Simulation summary

r2SCAN meta-GGA predicts that a neutral Sc-on-Ga antisite (Sc_Ga) in Sc5Ga2Si in #69 (32-atom cell) has a mean outward shift of the defect site's first shell of neighbours of 0.095 Å and a largest shift of a host atom of 0.205 Å. vdW-DF3-opt1 predicts that Hf3Ta3Zr2V in R3 has a volume of 19.3 Å³/atom. DFT (PBEsol) gives CuNO3 in R-3c an onset of strong absorption (10 per μm) of 0.782 eV, a reflectance at 589 nm of 53.54 %, a refractive index at 589 nm of 1.334, an extinction coefficient at 589 nm of 2.457, a refractive index at 193 nm of 1.500 and an extinction coefficient at 193 nm of 0.671. r2SCAN meta-GGA gives the (010) facet of Ga6P5Sb in #8 (11.7 Å film) a surface energy of 0.94 J/m2. r2SCAN+rVV10 predicts that a substitutional Mn impurity at the Ni site (Mn_Ni) in Ti2Ni2Zn3 in #166 (1 in 8) has a density of states within about 0.4 eV of the Fermi level of 0.505 states/eV per atom. r2SCAN meta-GGA predicts that the (101) facet of Ru2Co3Al5 in #123 (11.3 Å film) has a mean distance to the nearest neighbour of 2.439 Å, a distance between the film's outermost nuclei of 10.58 Å and a shortest distance between two atoms of 2.356 Å. DFT (PBEsol) predicts that BaYLiSe3 in #11 has a bulk modulus of 44 GPa. BLYP predicts that RbAgC2 in #123 (remark: doubtful: it includes the strain energy of another functional's geometry) has a formation energy of 0.01 eV/atom. r2SCAN meta-GGA predicts that Ba2GeTe4 in #11 has a volume of 38.9 Å³/atom. HISS gives GeS2 (germanium disulphide) in #137 a theoretical widest gap near the Fermi level of 2.848 eV and a theoretical gap between filled and empty levels of 2.848 eV. In the lab, GeS2 (phase not stated) shows a band gap of 3.4 eV. DFT (PBEsol) gives ordered In0.5Ga0.5Bi in #122 (remark: without LO-TO splitting) a highest zone-center phonon frequency of 177 cm-1. r2SCAN meta-GGA predicts that a neutral Nb vacancy (V_Nb) in TiNbAlC in #164 (32-atom cell, from the pure elements) has a formation energy of 4.29 eV. HSE06 hybrid DFT predicts that the (100) facet of NiAgZn4 in #12 (4.3 Å film) has a theoretical band gap of 0.00 eV. HSE06 hybrid DFT predicts that a substitutional vanadium impurity at the Ta site (site 2 of 2) in HfZrTa2Se8 in #8 (1 in 4) (remark: doubtful: it includes the strain energy of another functional's geometry) has a substitution energy of -0.76 eV. r2SCAN meta-GGA predicts that a neutral Te vacancy (V_Te) (7-fold site) in K6MnTe4 in #186 (44-atom cell) has a net spin moment of the cell of 20 μB and a largest spin moment on one atom of 4.732 μB. r2SCAN+D3(BJ) predicts that a substitutional Pt impurity at the Ta site (Pt_Ta) (site 1 of 2) in 6R-tantalum(IV) selenide in #160 (1 in 8) has a substitution energy of 2.11 eV. MACE-MPA-0 (machine-learned potential) gives a neutral Si-on-Ge antisite (Si_Ge) (site 1 of 2) in ordered Ge0.125Si0.875 in #160 (48-atom cell, Ge-rich) a formation energy of -0.04 eV. DFT (PBEsol) gives Tl substituting for Al in Ta3Al2C in P4132 (1 in 16) a theoretical gap between filled and empty levels of 0.000 eV. DFT (PBEsol) predicts that Fe4Te3SeS4 in #8 has a volume of 16.6 Å³/atom. PET-OMat-S (machine-learned potential) predicts that a neutral interstitial He atom (He_i) in BaMn2Sn2 in #139 (25-atom cell, from the pure elements) has a formation energy of 7.41 eV. DFT (PBEsol) gives a substitutional Pd impurity at the Al site (Pd_Al) in A15 Mo3Al in #223 (1 in 8) a density of states within about 0.4 eV of the Fermi level of 0.514 states/eV per atom. MACE-MPA-0 (machine-learned potential) predicts that a neutral Np vacancy (V_Np) in Np3Se4 in #220 (28-atom cell, Np-rich) has a formation energy of 1.13 eV. r2SCAN meta-GGA gives the (101) surface of Rh5Zn in P4/mmm (5.2 Å film) a density of states within about 0.2 eV of the Fermi level of 1.515 states/eV per atom. DFT (PBEsol) predicts that a neutral H interstitial in Y6As5Bi in C2/m (36-atom cell, from the pure elements) has a formation energy of 0.79 eV.